Crystal	Space group	Case	Functional	DOS near E_F (about ±0.4 eV) [states/eV per atom]
MgAu4Zn2Al	R-3m, #166	-	PBEsol	0.255
Sr8Pd5Au	I-4, #82	substitutional silver on the palladium site (AgPd) (site 1 of 2), 20% Ag	WC	0.492